Simulation summary

When a C atom (in C6H16N, which has no bond to the surface; bonded to 3 H and C; one of 3 alike) of reacted NEt3 (turned into C6H16N (with H from the slab, with no bond to the surface)) on hydroxylated anatase TiO<sub>2</sub> (001) facet with 4.7 singly coordinated OH groups per nm² (areal coverage of 0.78 per square nanometer) is calculated with r2SCAN on r2SCAN+rVV10 geometries (remark: the real surface's full reconstruction is left out; other products may be lower), the Bader atomic charge q(C) in the electronic ground state is 0.00 e, the Bader charge of C with the core hole (hole charge included) is -1.14 e, the ΔN<sub>Bader</sub> of the adsorbate (core-hole state minus ground state, overestimates charge transfer) is 0.05 and the difference between the highest and lowest initial-state C 1s shifts of like atoms is 0.42 eV.